DFT results

Task: estimate the DFT (PBE) result for ZnCdO₂ (space group P3m1) (remark: doubtful: so small a gap may close between the k-points).
Answer: theoretical band gap 0.04 eV